First-principles data

Σ3 (112)[1-10] symmetric tilt CSL boundary in CsCl-type NiAl with Al substituted by Cl, one impurity atom per 0.80 nm² | RPBE (remark: not checked against measurements) | lowest segregation energy, referenced to a substitutional site in bulk NiAl (negative values favour segregation): -0.65 eV